Computed values

According to AM05, MgCd$_2$S$_3$ in P3m1, No. 156 has a mean atomic volume of 24.3 A^3/atom.
At the LDA level, RuAuZn$_2$ in P4/mmm, No. 123 shows a lowest optical-branch frequency at the BZ center (negative for an imaginary mode) of 107.0 cm-1.